Calculated properties

Task: estimate the r2SCAN+rVV10 with HSE06 band edges result for monolayer BiOCl on Bi(0001) (remark: this method failed a lab check: a barrier's change between two contacts, against spectra).
Answer: Φ_Bp 3.70 eV